{"compound": "TaTi2Mo5", "space_group": "I4/mmm", "method": "PET-OMAD-S (machine-learned potential)", "bulk modulus [GPa]": 194}